amorphous InGaZnO4 (a-InGaZnO4), O atom (bonded to 2 In, 1 Ga and 1 Zn; 3.16 Å from the defect) at interstitial H (charge -1; as H on metal; nearest metals Zn at 1.7 Å, In at 2.1 Å, Zn at 2.9 Å, Ga at 3.0 Å and In at 3.2 Å) by HSE06 on r²SCAN geometries (remark: such values missed their lab check; a learned potential made the glass; usually not the lowest form at this charge; includes a lasting rearrangement of the glass) => ¹⁷O C_Q 3.65 MHz